DFT results

Q: What does r2SCAN+rVV10 give for C$_9$H$_9$CrNO$_7$ [Cc, no. 9]?
A: The enthalpy of formation is -0.6 eV atom⁻¹.